First-principles data

With DFT (PBEsol), we obtain for Sn3HfO8 [C2/m] an incompressibility of 200 GPa.
With PET-OMat-S (machine-learned potential), we obtain for TiPtRu2 [P4/mmm] an incompressibility of 238 GPa.
Calculations on Pt3NiLa4Si4 [C2] with DFT (PBEsol) yield an incompressibility of 113 GPa.
With SevenNet-0 (machine-learned potential), we obtain for In2ZnS2Se2 [C2] an incompressibility of 29 GPa.